Computed values

We ran r2SCAN+rVV10 on KAl₅O₂N₄ (I4̄m2) and found that its average volume per atom is 11.2 Å3/atom. We ran r2SCAN+rVV10 on Ca2Rh12As7 (P-6) and found that its average volume per atom is 15.5 Å3/atom. We ran the study of a defect (r2SCAN, against HSE06's band edges) on Hᵢ in triclinic CaGe₂O₅ and found that its defect formation energy E_f (EF at midgap, most favorable chemical potentials) is 0.27 eV. We ran r2SCAN+D4 on GaHfSe₃ (R3̄) and found that its incompressibility is 33 GPa. We ran DFT-r2SCAN on MnFeSi (Pnma) and found that its maximum atomic magnetic moment μ_max is 3.14 μB, its magnetization is 1.60 T, its magnitude of the spin polarisation of the Fermi-level density of states is 42 % and its energy change from FM to the most stable non-FM ordering is 129.4 meV per magnetic atom. We ran DFT-r2SCAN on the (110) surface plane of Pd₄S (P4̄2₁c) and found that its E_surf is 1.24 J/m^2. When LaRhPO (P4/nmm) is calculated with DFT-r2SCAN (remark: the magnetic order is undecided), the net magnetization is 0.09 μB/atom. When NdZnPO (R-3m) is calculated with DFT-HSE06 (remark: 4f levels left out), the theoretical bandgap energy is 2.00 eV. When Ce₃(PO₄)₄ (P1̄) is calculated with r2SCAN+U, the incompressibility is 77 GPa. We ran DFT-r2SCAN on Na₂Ir₃O₉ (Cmcm) and found that its average volume per atom is 12.1 Å3/atom. We ran DFT-HSE06 on BeCdPo2 (I-42d) and found that its theoretical Eg (direct) is 1.12 eV and its theoretical E_gap with SO coupling is 0.28 eV. We ran DFT-HSE06 on Ac₂MgZrTe₆ (P2₁/c) and found that its theoretical Eg (direct) is 1.29 eV. We ran DFT-r2SCAN on Mg₅IrPt₅Zn (Imm2) and found that its E_form is -0.77 eV per atom. We ran G0W0 with spin-orbit coupling on Pb3Cd2S3F4 (C2) and found that its theoretical bandgap energy is 3.35 eV. When NaSr2Zr2Zn8 (R3m) is calculated with DFT-PBEsol, the density ρ is 5.18 g/cc, the energy relative to the most stable decomposition products is 43 meV per atom and the density of states at the Fermi energy is 0.50 per eV per atom. When W₂Se₃S₄ (P1) (spin polarisation off) is calculated with r2SCAN+rVV10, the density ρ is 5.97 g/cc and the E_coh is 4.71 eV per atom.